Calculated properties

Crystal & Case & Theory & Remark & Relaxation energy (charge +2, from the geometry of charge +1) [eV] & Huang Rhys factor (charge +2, from the geometry of charge +1) & Effective phonon energy (charge +2, along the +2/+1 configuration coordinate) [meV] & Relaxation energy (charge +1, from the geometry of charge +2) [eV] & Huang Rhys factor (charge +1, from the geometry of charge +2) & Effective phonon energy (charge +1, along the +2/+1 configuration coordinate) [meV] \\
\hline
monoclinic ZrO2 & Rh_Zr center, spin state with total moment 3 μB for defect charge +2 and 2 μB for defect charge +1 & DD-r²SCAN & the same atoms are lower as another defect; such values missed their lab check & 0.93 & 23 & 34 & 1.20 & 28 & 37 \\